DFT results

compound & symmetry & method & result \\
\hline
InCo2Mg2 & Immm & r²SCAN & mean Bader basin volume (Mg) 6.5 Å³; mean Bader basin volume (Co) 23.0 Å³; mean Bader basin volume (In) 25.5 Å³ \\
AuCs2F & Pnma & r2SCAN+rVV10 & mean Bader basin volume (Cs) 36.2 Å³; mean Bader basin volume (Au) 48.1 Å³; mean Bader basin volume (F) 16.3 Å³ \\
Sn2Ni8Sb & Immm & r²SCAN & mean Bader basin volume (Ni) 12.1 Å³; mean Bader basin volume (Sn) 17.3 Å³; mean Bader basin volume (Sb) 16.1 Å³ \\
GaPt7Ca2P3 & I-4m2 & r²SCAN & mean Bader basin volume (Ca) 12.2 Å³; mean Bader basin volume (Pt) 19.7 Å³; mean Bader basin volume (Ga) 11.2 Å³; mean Bader basin volume (P) 14.8 Å³ \\
CoBaF5 & P2_12_12_1 & r2SCAN+U & mean Bader basin volume (Ba) 23.0 Å³; mean Bader basin volume (Co) 7.1 Å³; mean Bader basin volume (F) 13.6 Å³ \\
WV2Nb6 & P-1 & r²SCAN & mean Bader basin volume (Nb) 17.3 Å³; mean Bader basin volume (V) 14.2 Å³; mean Bader basin volume (W) 20.1 Å³ \\
InZnSr2 & Fm-3m & r²SCAN & mean Bader basin volume (Sr) 22.1 Å³; mean Bader basin volume (Zn) 35.8 Å³; mean Bader basin volume (In) 46.8 Å³ \\
Ac3GeSe2 & Immm & r2SCAN+rVV10 & mean Bader basin volume (Ac) 27.7 Å³; mean Bader basin volume (Ge) 40.0 Å³; mean Bader basin volume (Se) 36.2 Å³ \\
AgSc2YC & P4/mmm & r²SCAN & mean Bader basin volume (Y) 16.5 Å³; mean Bader basin volume (Sc) 12.7 Å³; mean Bader basin volume (Ag) 39.5 Å³; mean Bader basin volume (C) 18.8 Å³ \\
CuNi3Ca4 & Pmm2 & r²SCAN & mean Bader basin volume (Ca) 15.8 Å³; mean Bader basin volume (Ni) 28.5 Å³; mean Bader basin volume (Cu) 28.6 Å³ \\
Ca3NiGa2 & Pnma & r²SCAN & mean Bader basin volume (Ca) 16.4 Å³; mean Bader basin volume (Ni) 24.7 Å³; mean Bader basin volume (Ga) 38.5 Å³ \\
AgCaSeBr & R-3m & r2SCAN+rVV10 & mean Bader basin volume (Ag) 20.4 Å³; mean Bader basin volume (Ca) 13.8 Å³; mean Bader basin volume (Se) 29.5 Å³; mean Bader basin volume (Br) 40.9 Å³ \\
MgAgLiCl4 & Imma & r²SCAN & mean Bader basin volume (Li) 3.8 Å³; mean Bader basin volume (Ag) 23.5 Å³; mean Bader basin volume (Mg) 5.6 Å³; mean Bader basin volume (Cl) 30.3 Å³ \\
SnCuEr3S7 & P6_3 & r²SCAN & mean Bader basin volume (Er) 15.1 Å³; mean Bader basin volume (Cu) 13.4 Å³; mean Bader basin volume (Sn) 16.0 Å³; mean Bader basin volume (S) 25.1 Å³ \\
Mn6AlGe & P4/mmm & r²SCAN & mean Bader basin volume (Mn) 13.6 Å³; mean Bader basin volume (Al) 11.8 Å³; mean Bader basin volume (Ge) 18.3 Å³ \\
In4CoY & Pmma & r²SCAN & mean Bader basin volume (Y) 18.1 Å³; mean Bader basin volume (Co) 16.1 Å³; mean Bader basin volume (In) 23.9 Å³ \\
RuMnCoO6 & P4_2nm & r2SCAN+U & mean Bader basin volume (Co) 7.1 Å³; mean Bader basin volume (Mn) 6.7 Å³; mean Bader basin volume (Ru) 9.7 Å³; mean Bader basin volume (O) 10.3 Å³ \\
Rb2GaB5O10·4H2O & C222_1 & r²SCAN & mean Bader basin volume (Rb) 26.1 Å³; mean Bader basin volume (Ga) 8.8 Å³; mean Bader basin volume (H) 2.0 Å³; mean Bader basin volume (B) 1.6 Å³; mean Bader basin volume (O) 18.1 Å³ \\
InTl3Cs2I6 & C2/m & r2SCAN+rVV10 & mean Bader basin volume (Cs) 40.5 Å³; mean Bader basin volume (Tl) 34.9 Å³; mean Bader basin volume (In) 35.3 Å³; mean Bader basin volume (I) 54.9 Å³ \\
RhCu8 & I4/mmm & r²SCAN & mean Bader basin volume (Rh) 15.5 Å³; mean Bader basin volume (Cu) 11.3 Å³ \\
AlGa2Y2 & C2/m & r²SCAN & mean Bader basin volume (Y) 17.7 Å³; mean Bader basin volume (Ga) 28.6 Å³; mean Bader basin volume (Al) 16.1 Å³ \\
FrNa4I5 & C2/m & r2SCAN+rVV10 & mean Bader basin volume (Fr) 45.2 Å³; mean Bader basin volume (Na) 10.7 Å³; mean Bader basin volume (I) 58.6 Å³ \\
PdRh9Cr2 & P4/mmm & r²SCAN & mean Bader basin volume (Cr) 9.5 Å³; mean Bader basin volume (Rh) 14.6 Å³; mean Bader basin volume (Pd) 14.0 Å³ \\
Sr2SnVO6 & P21/c & r2SCAN+U & mean Bader basin volume (Sr) 15.6 Å³; mean Bader basin volume (Sn) 9.4 Å³; mean Bader basin volume (V) 6.8 Å³; mean Bader basin volume (O) 12.8 Å³ \\